DFT results

At the HSE06 level, PdK2Br3Cl [Amm2, No. 38] (remark: doubtful: it includes the strain energy of another functional's geometry) shows a ΔE_mix vs. P4/mmm K2PdBr4 and P4/mmm K2PdCl4 of 1.388 meV/atom.